Crystal & Space group & Case & Method & Result \\
\hline
Zn3Fe & Pm-3m & - & DFT-r2SCAN & E_form 0.0 eV/atom \\
Rh3GdC & Pm-3m & - & DFT-r2SCAN & shear modulus 76 GPa; modulus of elasticity in tension 203 GPa \\
BaAuPb & P-6m2 & - & DFT-r2SCAN & K_0 40 GPa \\
Pt2K & Fd-3m & - & DFT-PBE & magnetic moment 0.0 μB per atom \\
FeNiOF3 & P21 & - & r2SCAN+U & site magnetic moment (max.) 3.83 μ_B; magnetisation μ_0M 0.00 T; ferromagnetic stabilization energy relative to the lowest competing magnetic order -115 meV per magnetic atom \\
Cs5At4Cl & P4/mmm & - & r2SCAN+rVV10 & magnetic moment 0.0 μB per atom \\
Mo2Fe5Li3O10 & P-1 & - & r2SCAN+U & D_calc 5.41 g/cm³; energy above the convex hull of competing phases 26 meV per atom \\
Cr2RbCl5 & P4/mmm & - & DFT-PBE & D_calc 2.24 g/cm³; energy above the convex hull of competing phases 64 meV per atom; E_coh per atom 3.28 eV/atom \\
AlCu2BS4 & I-4 & - & DFT-HSE06 & magnetic moment 0.0 μB per atom \\
ZnNH & Pmn21 & - & G0W0 with the Wannier-Mott model (from r2SCAN) & lowest direct excitonic transition energy from G₀W₀ and the Bethe–Salpeter equation 2.11 eV \\
K4Te2CO3 & P-6m2 & - & HSE06 with spin-orbit coupling & difference between the direct and fundamental band gaps (HSE06+SOC) 0.00 eV; decrease in the HSE06 bandgap on including SOC 0.25 eV \\
PtSiS & P21 & Vac_S & the study of a defect (r2SCAN, against HSE06's band edges) & defect formation energy E_f (E_F at midgap, most favorable chemical potentials) 2.34 eV \\
Pb3Ca2O8 & R-3m & - & r2SCAN+rVV10 & E_form -1.8 eV/atom \\
Bi2AuBa2 & Ibam & - & DFT-r2SCAN & magnetic moment 0.0 μB per atom \\
AuLa2I2 & R-3m & - & r2SCAN+rVV10 & magnetic moment 0.1 μB per atom \\
PdTa2Se & C2/m & - & DFT-r2SCAN & D_calc 13.13 g/cm³; energy above the convex hull of competing phases 218 meV per atom; E_coh per atom 5.98 eV/atom; Fermi-level density of states 0.48 per eV per atom \\